Calculated properties

Formula	Symmetry	System	Method	Result
Nb3 Si1	I-4	no spin	DFT-r2SCAN	formation energy -0.45 eV/atom
F6 Li1 V2	R3	-	r2SCAN+U	density 3.51 g/cm³; energy above competing phases 39 meV/atom